Computed values

| Crystal | Space group | Case | Method | Remark | Result | lab value |
|---|---|---|---|---|---|---|
| Ag5CdSn2 | No. 25 | uniaxial strain ∥ [100]: -1% | DFT (PBEsol) | - | density of states within about 0.2 eV of the Fermi level 0.245 states/eV per atom; energy relative to the unstrained cell 0.386 meV/atom; uniaxial stress, positive in tension -0.699 GPa | - |
| ordered NiGe0.25Si0.75 | No. 146 | under biaxial strain of -1% in the (11-20) plane | DFT (PBEsol) | - | volume 11.4 Å³ per atom | - |
| YScInN3 | No. 12 | under 16 GPa | HSE06 hybrid DFT | - | theoretical smallest direct gap 2.619 eV | - |
| CoPdSi4 | R-3m | -2% uniaxial strain along [0001] | r2SCAN meta-GGA | doubtful: the average over energy may be far from the value at the Fermi level itself, and can even change the other way | density of states within about 0.4 eV of the Fermi level 0.204 states/eV per atom | - |
| BaCaTi2O6 | P4/mmm | +3% biaxial strain in the (001) plane | DFT (PBEsol) | - | volume 12.5 Å³ per atom | - |
| wurtzite AlN | No. 186 | same cell size and shape as GaN | r2SCAN meta-GGA | - | theoretical smallest direct gap 4.148 eV | unstrained AlN (hexagonal, P63mc): band gap 6.0 eV |
| RuPd3 | P-6m2 | at 2 GPa | DFT (PBE) | - | density of states at the Fermi level 1.492 states/eV per atom | - |
| K3PCl6 | No. 225 | - | MACE-MPA-0 (machine-learned potential) | - | volume 31.2 Å³ per atom | - |
| ordered Ba0.5Sr0.5ZnOS | No. 38 | -2.25% equibiaxial strain in (001), other strain components zero | DFT (PBEsol) | - | hole mass (harmonic mean over directions) 0.625 m_e; mean in-plane stress, positive in tension -4.361 GPa | - |
| SnSi5Ge6 | C2 | +2% biaxial strain in the (010) plane, other dimensions held | DFT (PBEsol) | - | lowest optical phonon at the zone centre (negative if imaginary) 74.91 cm⁻¹ | - |
| MnZnTe2 | No. 115 | under biaxial strain of +0.75% in the (001) plane | DFT (PBEsol) | - | net moment 0.00 μB per atom | - |
| Mo2Co2NiSi4 | No. 156 | - | MS2 | - | density of states within about 0.2 eV of the Fermi level 0.467 states/eV per atom | - |